Simulation summary

| Compound | System | Functional | Remark | two-body interaction energy at 1 Å separation [eV] | two-body interaction energy at 1.1 Å separation [eV] | two-body interaction energy at 1.2 Å separation [eV] | two-body interaction energy at 1.3 Å separation [eV] | two-body interaction energy at 1.4 Å separation [eV] | two-body interaction energy at 1.5 Å separation [eV] |
|---|---|---|---|---|---|---|---|---|---|
| an isolated pair of neutral S and Ir atoms | lowest electronic state found, relative to the separate atoms | scalar-relativistic Hartree-Fock | not checked against measurements; lacks spin-orbit coupling, which matters here | 128.3 | 79.27 | 49.22 | 30.18 | 18.00 | 10.31 |